Computed values

r2SCAN+rVV10 predicts that the reaction O-H* + Mo(C6H6)2 → O-Mo(C6H6)(C6H6·H)* at a full inhibitor layer of acetic acid (bound by AcOH + OH* → C2H3O2* + H2O; 3.4 per nm²), less one molecule per cell, on OH-terminated amorphous SiO2 (4.1 OH nm⁻²) (1.45 nm² supercell) (remark: an unconfirmed saddle; one patch of a glass that a learned potential made; the slab has a lower form) has a reacting H···C separation at the transition state of 1.44 Å, a reacting Mo···O separation at the transition state of 2.30 Å, a reacting O···H separation at the transition state of 1.17 Å and a reacting Mo···C separation at the transition state of 3.14 Å.